the gas-phase dissociative electron attachment e⁻ + 1,3,5-C6H3F3 → C6H2F3⁻ (SMILES Fc1[c]c(F)cc(F)c1) + H, parent molecule: 1,3,5-trifluorobenzene; B2GP-PLYP-D3(BJ)//ωB97X-D3(BJ) (remark: not checked against measurements); thermodynamic threshold (T = 0 K) 2.43 eV
Si–O bond cleavage in Si(OH)₃-OSiH₃ (a cluster model of SiO₂) by F⁻ in aqueous solution, 1 further explicit water, etchant at 1 mol/L, associative path; DLPNO-CCSD(T)/CBS//B3LYP-D4 plus ωB97M-V/SMD solvation (remark: this method missed its lab check; with so few waters the separated reactants lie too high, so the etchant seems too reactive); Gibbs energy of activation at 25 °C taken as the largest increase from the reactants or any preceding minimum 39.7 kJ mol⁻¹; lg(k/s⁻¹) per bond from Eyring theory at 25 °C and c(etchant) = 1 mol/L 5.8
the gas-phase dissociative ionization e⁻ + GaMe(vinyl) → Ga(vinyl)⁺ + CH3 + 2 e⁻; r²SCAN-D4//ωB97X-D3(BJ) (remark: not checked against measurements); thermodynamic threshold (T = 0 K) 9.16 eV
clean (100)-oriented TiN surface, reaction Ru(EtCp)2 → C14H17Ru* + H* (by C-H scission, on the surface's metal atoms; Ru(EtCp)2 = bis(ethylcyclopentadienyl)ruthenium) at a full inhibitor layer of dichlorodimethylsilane (bound by SiMe2Cl2 → SiC2H6Cl* + Cl*; 1.7 per nm²), less one molecule per cell,, in-plane cell area 1.78 nm², pressure of the gas 10 Pa; transition-state theory on r²SCAN+rVV10 (remark: not checked against measurements; assumes that the H is carried off; from a constrained structure, not a true saddle; its electronic state is in doubt; other bonds change too; with estimated vibrations); log10(r_net / s⁻¹) per site at 150 °C, competing reactions neglected 2.0; log10(r_net / s⁻¹) per site at 250 °C, competing reactions neglected 2.4; log10(r_net / s⁻¹) per site at 350 °C, competing reactions neglected 1.9